Computed values

Formula  Symmetry  Functional  Remark  ΔE_mix vs. Fm-3m CoAl2 and Fm-3m NiAl2 [meV/atom]
cubic Al8Ni3Co  Pm-3m  DFT-HSE06  doubtful  -4.819